{"formula": "Li2Si13C13", "sg": "No. 160", "case": "temperature: 300", "xc": "Boltzmann equation in r2SCAN", "average κ_L at room temperature (BTE, r2SCAN) [W/(m K)]": 82.66, "mean relative spectral width of the phonon modes at room temperature from Boltzmann transport theory at the r²SCAN level [%]": 0.24, "r2SCAN BTE coherent share of κ_lat at room temperature [%]": 0.84}
{"formula": "Cs2GaO2", "sg": "Ibam", "case": "wavelength: 555, thickness: 200", "xc": "r2SCAN meta-GGA", "polarization-dependent reflectance difference (555 nm) [points]": 2}